Simulation summary

S2 Se2 Sn1 V1 in C2/m; PBE+D3(BJ); net magnetic moment: 0.1 μB per atom
In3GaP4 (indium gallium phosphide) in Amm2, neutral P vacancy defect (VP) (next to 1 Ga and 3 In), 32-atom simulation cell; r2SCAN; mean outward shift of the defect site's first shell of neighbours: -0.140 Å; largest shift of a host atom: 0.717 Å
Sc2O3 (scandium oxide) in R-3; optB88-vdW (remark: doubtful: it includes the strain energy of another functional's geometry); formation energy: -3.8 eV per atom [measured: Sc2O3 (Ia-3): formation enthalpy -1908 kJ/mol]
TaMoCN in P3m1, Sb substituting for Ta (site 3 of 3), 16.7% Sb; LDA; density of states within about 0.4 eV of the Fermi level: 0.388 states/eV per atom
Mo2 O12 Te1 W1 in I4mm; HSE06@PBE; theoretical band gap: 2.7 eV
Cr1 Si1 Te3 in R-3, neutral native Cr interstitial (Cr_i), 30-atom simulation cell; r²SCAN+rVV10; net spin moment of the cell: 24 μB; largest spin moment on one atom: 3.953 μB
ThSbSe in P4/nmm, neutral Sb vacancy, 24-atom cell, from the pure elements; MACE-MPA-0 (machine-learned potential); formation energy: 0.9 eV
ScIn2AlO6 in R3, neutral Sc-on-In antisite (site 1 of 2), 40-atom cell, from the pure elements; MACE-MPA-0 (machine-learned potential); formation energy: -4.9 eV
Mo2 Se1 Te7 W2 in Pm, neutral W vacancy defect (VW) (next to 1 Se, 5 Te and 2 W), 24-atom cell, μ_i = μ_i(pure element); r²SCAN+rVV10; formation energy: 1.6 eV
Ru3IrO8 (ruthenium iridium oxide) in C2/m, neutral O vacancy defect (VO) (site 3 of 3), 24-atom cell, μ_i = μ_i(pure element); SevenNet-0 (machine-learned potential); formation energy: 3.5 eV
ZnTe in F-43m; r²SCANh; theoretical band gap: 2.5 eV [measured: band gap 2.26 eV (bulk)]
PtNiSi2 in Pmn21, (100) surface, 7.0 Å film; MACE-MPA-0 (machine-learned potential); surface energy: 1.6 J/m²
Ge3 N8 Si3 in Imm2, Al-for-Si substitution (AlSi) (6-fold site), 1-in-6 replacement; revPBE (remark: doubtful: the moment doesn't fit the electron count, so bands are partly filled on this k-mesh); theoretical widest gap near the Fermi level: 2.128 eV; theoretical gap between filled and empty levels: 0.000 eV
TaTi7Si8 (tantalum titanium silicide) in Pmmm, Nb-for-Ti substitution (NbTi) (site 5 of 5), 1-in-14 replacement; PBEsol; lattice constant a: 3.566 Å; lattice constant b: 7.578 Å; lattice constant c: 8.515 Å; mean distance from the doped site to its 12 nearest neighbours: 2.752 Å; change in volume per atom: 0.595 %
4H-NbSe2, 2D sheet, 3-layer stack; PBEsol; density of states within about 0.2 eV of the Fermi level: 0.836 states/eV per atom
Be4 O7 Te1 in F-43m; HSE06@PBE; theoretical gap between filled and empty levels: 3.050 eV
thortveitite (Sc2Si2O7) in C2/m, Sn-for-Sc substitution (SnSc), 1-in-10 replacement; RPBE; net spin moment of the cell: 1 μB; largest spin moment on one atom: 0.377 μB
intermetallic FePtNi2(11-20) surface in P-6m2, d_slab = 6.6 Å; PBE; mean distance to the nearest neighbour: 2.467 Å; distance between the film's outermost nuclei: 5.366 Å; shortest distance between two atoms: 2.399 Å
intermetallic CdAl5 in P2/m; PET-OMAD-S (machine-learned potential) (remark: without LO-TO splitting); highest zone-center phonon frequency: 281 cm⁻¹
SrNi2Ge2 (strontium nickel germanide) in I4/mmm, (101) surface, d_slab = 11.5 Å; PBE; work function: 4.5 eV
Bi3SbSe3Te3 in Cm, sheet, 1 layer; LDA; mean electron effective mass: 0.10 electron masses
Pb5SSe2Te2 in R3m; LDA (remark: doubtful: it includes the strain energy of another functional's geometry); formation energy: -0.5 eV per atom
Al5 As3 P1 Sb1(11-20) surface in R3m, d_slab = 6.1 Å; revTPSS; ionization potential: 5.2 eV
InCu3O2 (indium copper oxide) in R-3m, (0001) surface, d_slab = 6.5 Å; RPBE; theoretical smallest direct gap: 0.933 eV